| Crystal | Symmetry | System | Method | Remark | Result |
|---|---|---|---|---|---|
| ordered In₀.₁₂₅Ga₀.₃₇₅Al₀.₅N | P3m1 | +2.25% strain along the [0001] axis, no transverse cell relaxation | r2SCAN | - | electron effective mass 0.31 electron masses |
| Mg₅Pb₂S₄Se₃ | R3m | - | MS1 | - | hole mass (harmonic mean over directions) 1.994 m_e |
| Ga₂AgCuS₃Te | Cm | - | vdW-DF | - | calculated band gap 0.29 eV |
| Cu₃IrAg₄ | C2/m | - | PBEsol | - | volume 14.4 Å³ per atom |
| AgSe | I4/m | uniaxial strain ∥ [001]: -1.2% | r2SCAN | - | mean transverse strain 0.445 % |
| Au₂SiSe₃ | Cmc2₁ | - | MVS | - | calculated band gap 1.64 eV |
| Ag₃Rb₂CsAs₂ | R-3m | - | PET-MAD-S 1.6 (machine-learned potential) | - | elastic constant C44 12.96 GPa; Poisson's ratio (Hill average) 0.308; longitudinal speed of sound in a polycrystal 2.640 km/s; transverse speed of sound in a polycrystal 1.390 km/s; elastic Debye temperature 147.5 K |
| PbCs₂Si | Cmcm | - | r2SCAN | doubtful: it includes the strain energy of another functional's geometry | formation energy 0.07 eV per atom |